Calculated properties

r2SCAN run on YRh2Ge2 (No. 139) finished: rms atomic displacement of yttrium per Cartesian direction at 298 K = 0.084 Å, rms atomic displacement of rhodium per Cartesian direction at 298 K = 0.069 Å, rms atomic displacement of germanium per Cartesian direction at 298 K = 0.071 Å
r2SCAN+rVV10 run on CsHoZnSe3 (No. 63) finished: mean Cs on-site force constant = 29 N/m, mean Ho on-site force constant = 122 N/m, mean Zn on-site force constant = 96 N/m, mean Se on-site force constant = 103 N/m
HSE06 + SOC run on GeSb2Se4 (R-3m) finished: intrinsic σ/τ at 300 K = 0.0018 ×10¹⁸ per Ω m s, intrinsic σ/τ at 600 K = 0.097 ×10¹⁸ per Ω m s, intrinsic σ/τ at 900 K = 0.55 ×10¹⁸ per Ω m s
HSE06 + SOC run on KNbS2 (No. 194), conduction electrons finished: Seebeck coefficient α for a doping density of 1e+18/cm³ at 600 K = -710 μV K⁻¹, Seebeck coefficient α for a doping density of 1e+19/cm³ at 600 K = -512 μV K⁻¹, Seebeck coefficient α for a doping density of 1e+20/cm³ at 600 K = -317 μV K⁻¹, Seebeck coefficient α for a doping density of 1e+21/cm³ at 600 K = -135 μV K⁻¹
HSE06 run on zircon dysprosium vanadate, free holes finished: highest power factor normalised by the relaxation time at 300 K = 15 ×10¹⁰ W/(m K² s), highest power factor normalised by the relaxation time at 600 K = 42 ×10¹⁰ W/(m K² s), highest power factor normalised by the relaxation time at 900 K = 58 ×10¹⁰ W/(m K² s)
r2SCAN+rVV10 run on ZnH2Cl2 (No. 131) (remark: At 298 K the displacement of H is too large for harmonic theory to hold) finished: maximum phonon frequency = 4394 cm-1, mean phonon frequency = 470 cm-1, Debye characteristic temperature from the first moment of the phonon spectrum = 901 K, width of the widest forbidden frequency range between phonon bands = 4073 cm-1, E_ZPE = 87.4 meV atom⁻¹, constant-volume specific heat capacity at 298 K = 0.776 J/(g K)
r2SCAN run on Sr2MgZrS5 (No. 36) (remark: signs depend on the cell's orientation) finished: piezoelectric matrix element e15 (stress-charge form) = 0.41 C/m², piezoelectric matrix element e24 (stress-charge form) = 0.17 C/m², piezoelectric matrix element e31 (stress-charge form) = 0.21 C/m², piezoelectric matrix element e32 (stress-charge form) = 0.47 C/m², piezoelectric matrix element e33 (stress-charge form) = 0.89 C/m²
r2SCAN + SOC run on K2NaGaAs2 (No. 72), conduction electrons finished: Seebeck coefficient α for a doping density of 1e+18/cm³ at 300 K = -361 μV K⁻¹, Seebeck coefficient α for a doping density of 1e+19/cm³ at 300 K = -218 μV K⁻¹, Seebeck coefficient α for a doping density of 1e+20/cm³ at 300 K = -135 μV K⁻¹, Seebeck coefficient α for a doping density of 1e+21/cm³ at 300 K = -85 μV K⁻¹
r2SCAN run on Ho3CuGeS7 (No. 173), at 600 K finished: lattice thermal conductivity κL = 1.0 W/(m K), lattice contribution to thermal conductivity in the isotopically pure limit = 1.0 W/(m K), polycrystalline lattice thermal conductivity (100 nm grain size) = 0.85 W/(m K), thermal diffusivity of the lattice = 0.51 mm²/s, volumetric specific heat at constant volume = 2.00 MJ/(m³ K), anharmonic linewidth/frequency (heat-capacity-weighted, %) = 5.1
r2SCAN run on ScRuSbO6 (No. 102), at 300 K finished: heat-carrier mean free path (median) = 91 nm, median group velocity vg of the heat carriers = 3.7 km/s, median τ of heat-carrying phonons = 20 ps
r2SCAN run on HoB2C2 (P4/mbm) finished: superconducting Tc at mu* = 0.10 in the absence of 4f moments = 4.6 K, superconducting Tc at mu* = 0.16 in the absence of 4f moments = 1.4 K
r2SCAN+rVV10 run on RbYTe2 (No. 194), at 300 K finished: heat-carrier mean free path (median) = 16 nm, median group velocity vg of the heat carriers = 1.5 km/s, median τ of heat-carrying phonons = 11 ps
r2SCAN run on Ca4Hf4O11 (No. 6) finished: atomization energy per atom with SOC = 6.82 eV/atom
HSE06 run on Ba2MnTiO6 (No. 166) finished: high-frequency dielectric constant = 5.31, refractive index (RI) = 2.30, birefringence Δn = 0.147, below-gap reflectance = 0.156, αe = 18.4 Å³ per formula unit
r2SCAN+rVV10 run on La4N2Te3 (No. 12), at 600 K finished: wavenumber below which vibrational modes carry 50% of the heat current = 46 cm-1, wavenumber below which vibrational modes carry 90% of the heat current = 333 cm-1
r2SCAN run on BaP4O11 (No. 14) (remark: without LO-TO splitting) finished: highest Γ-point phonon frequency = 1375 cm-1